Simulation summary

Within PBEsol, AlPt2Ca in P63/mmc, No. 194 is found to have a volume of 19 Å³ per atom.